First-principles data

Calculations on orthorhombic ordered W0.5Mo0.5C (space group No. 25) with DFT-HSE06 yield a N(E) within ~0.2 eV of EF of 0.133 states/eV per atom.
With DFT-HSE06, we obtain for NiAu2Zn (space group Pmmm) a N(E) within ~0.2 eV of EF of 0.348 states/eV per atom and an average electron speed at the Fermi level of 8.460 10⁵ m/s.
With r²SCAN+SOC, we obtain for orthorhombic Hf5Au (space group No. 65) a N(E) within ~0.2 eV of EF of 1.069 states/eV per atom.
Calculations on tetragonal LaTi2InC (space group No. 123) (on the lattice of LaTi2AlC) with WC yield a N(E) within ~0.2 eV of EF of 0.951 states/eV per atom, a spin polarisation of the electronic states near the Fermi level of 8.39 % and a largest local spin magnetic moment μ_spin of 0.109 μB.
Calculations on Sn2SSeTe2 (space group P3m1) (-1% biaxial strain in the (0001) plane) with r²SCAN+D3(BJ) yield a N(E) within ~0.2 eV of EF of 0.202 states/eV per atom, a strain energy of 2.012 meV/atom and an average in-plane stress (tensile positive) of -1.066 GPa.
Calculations on rhombohedral Mn2FeMoO6 (space group No. 146) with DFT-PBEsol (remark: doubtful) yield a N(E) within ~0.2 eV of EF of 0.574 states/eV per atom, a spin polarisation of the electronic states near the Fermi level of -55.93 %, a G_Hill of 34.16 GPa, a polycrystalline Young's modulus (Hill) of 95.64 GPa, an elastic stiffness coefficient c11 of 197.6 GPa and an elastic stiffness coefficient c12 of 130.0 GPa.
With BEEF-vdW, we obtain for L12 PtAu3 (space group Pm-3m) a N(E) within ~0.2 eV of EF of 0.473 states/eV per atom, an average electron speed at the Fermi level of 6.766 10⁵ m/s, a ħω_p (directional average) of 6.625 eV and a ρ0λ averaged over transport directions of 10.21 10⁻¹⁶ Ω m².
With DFT (LDA), we obtain for tetragonal RhPt2Zn (space group No. 123) a N(E) within ~0.2 eV of EF of 0.763 states/eV per atom and an average electron speed at the Fermi level of 4.410 10⁵ m/s.
Calculations on CuAl3 (space group P21/m) (on the lattice of AgAl3) with DFT-HSE06 (remark: doubtful: the k-mesh, or the interpolation on it, may be too coarse) yield a N(E) within ~0.2 eV of EF of 0.322 states/eV per atom.
With DFT-r2SCAN, we obtain for monoclinic ordered Sn0.5Ge0.25Si0.25 (space group No. 5) (+2.4% uniaxial strain along [100]) a N(E) within ~0.2 eV of EF of 0.010 states/eV per atom, a strain energy of 4.800 meV/atom and a longitudinal stress in uniaxial tension (+) or compression (−) of 2.272 GPa.
With DFT-HSE06, we obtain for cubic Mg2LaAg (space group No. 216) a N(E) within ~0.2 eV of EF of 0.483 states/eV per atom, an average electron speed at the Fermi level of 3.618 10⁵ m/s, a G_Hill of 19.91 GPa, a polycrystalline Young's modulus (Hill) of 52.22 GPa, an elastic stiffness coefficient c11 of 66.34 GPa and an elastic stiffness coefficient c12 of 36.12 GPa.
With DFT-r2SCAN, we obtain for orthorhombic ordered Sn0.2Si0.8 (space group No. 74) (on the lattice of GeSi4) a N(E) within ~0.2 eV of EF of 0.087 states/eV per atom.
Calculations on orthorhombic Cd2Al (space group No. 65) (on the lattice of Zn2Al) with SG4 yield a N(E) within ~0.2 eV of EF of 0.283 states/eV per atom.
With DFT-HSE06, we obtain for Mo3Cu2 (space group I4/mmm) a N(E) within ~0.2 eV of EF of 0.646 states/eV per atom.
With DFT-PBEsol, we obtain for orthorhombic BaTi2N3 (space group No. 71) (on the lattice of CaTi2N3) a N(E) within ~0.2 eV of EF of 0.272 states/eV per atom, a ħω_p (directional average) of 3.303 eV and a ρ0λ averaged over transport directions of 19.90 10⁻¹⁶ Ω m².
With DFT-HSE06, we obtain for BaPdSbO6 (space group P312) a N(E) within ~0.2 eV of EF of 0.485 states/eV per atom.
With DFT-r2SCAN, we obtain for rhombohedral Ca2Rh3Al (space group No. 166) a N(E) within ~0.2 eV of EF of 0.449 states/eV per atom, a ħω_p (directional average) of 3.853 eV, an ab-plane unscreened plasma frequency of 3.686 eV, a Drude ħω_p (c-axis component) of 4.168 eV, a ρ0λ averaged over transport directions of 17.19 10⁻¹⁶ Ω m² and an in-plane ρλ product of 17.68 10⁻¹⁶ Ω m².
With HISS, we obtain for B1 zirconium(III) nitride a N(E) within ~0.2 eV of EF of 0.272 states/eV per atom and an average electron speed at the Fermi level of 12.17 10⁵ m/s.
Calculations on tetragonal LaPdZnSi2 (space group No. 119) with optB88-vdW yield a N(E) within ~0.2 eV of EF of 0.250 states/eV per atom.
Calculations on tetragonal Y6AlSn (space group No. 123) (on the lattice of Sc6AlSn) with BEEF-vdW yield a N(E) within ~0.2 eV of EF of 0.996 states/eV per atom.
Calculations on HfRhNiCu (space group Pmmm) (-1.6% biaxial strain in the (001) plane) with r²SCAN+rVV10 yield a N(E) within ~0.2 eV of EF of 0.227 states/eV per atom, an average electron speed at the Fermi level of 3.334 10⁵ m/s, a strain energy of 7.267 meV/atom and an average in-plane stress (tensile positive) of -5.515 GPa.
Calculations on cubic Ta3PtN (space group No. 221) (on the lattice of V3PtN) with optB88-vdW+SOC yield a N(E) within ~0.2 eV of EF of 0.592 states/eV per atom.
Calculations on tetragonal BaRu2C2 (space group No. 139) with DFT (LDA) yield a N(E) within ~0.2 eV of EF of 0.467 states/eV per atom.
With DFT (LDA), we obtain for rhombohedral Pd2Zn3 (space group No. 166) a N(E) within ~0.2 eV of EF of 0.203 states/eV per atom.
Calculations on rhombohedral LaMnCo2 (space group No. 166) with DFT-HSE06 (remark: doubtful: it relaxed to a cell whose proportions differ from the given one's by over 8%) yield a N(E) within ~0.2 eV of EF of 0.544 states/eV per atom, a spin polarisation of the electronic states near the Fermi level of -41.48 % and a largest local spin magnetic moment μ_spin of 4.321 μB.
With r²SCAN+D3(BJ), we obtain for monoclinic ordered Zr0.5Ti0.5Te2 (space group No. 10) (-1% uniaxial strain along [001]) (remark: doubtful) a N(E) within ~0.2 eV of EF of 0.301 states/eV per atom.
Calculations on RuRhPbO6 (space group P312) (at 8 GPa) with DFT-r2SCAN yield a N(E) within ~0.2 eV of EF of 0.363 states/eV per atom, a spin polarisation of the electronic states near the Fermi level of -42.95 % and a largest local spin magnetic moment μ_spin of 1.513 μB.
With AM05, we obtain for rhombohedral YMn2Cd (space group No. 160) (remark: doubtful: a missing or small moment may come from starting with too little spin, or none) a N(E) within ~0.2 eV of EF of 0.989 states/eV per atom, an average electron speed at the Fermi level of 2.164 10⁵ m/s and a largest local spin magnetic moment μ_spin of 0.000 μB.
Calculations on tetragonal Hf2ZrPt (space group No. 123) with rSCAN yield a N(E) within ~0.2 eV of EF of 0.806 states/eV per atom and an average electron speed at the Fermi level of 3.602 10⁵ m/s.
Calculations on monoclinic Sn2TaSe4Te2 (space group No. 12) (+1% biaxial strain in the (001) plane, other dimensions held) with MS-B86bl yield a N(E) within ~0.2 eV of EF of 0.484 states/eV per atom.
Calculations on hexagonal TiS (titanium monosulphide) (space group No. 187) with HSEsol+SOC yield a N(E) within ~0.2 eV of EF of 0.104 states/eV per atom.
With TASK, we obtain for rock salt indium monophosphide (+1% biaxial strain in the (110) plane) a N(E) within ~0.2 eV of EF of 0.468 states/eV per atom and an average electron speed at the Fermi level of 6.790 10⁵ m/s.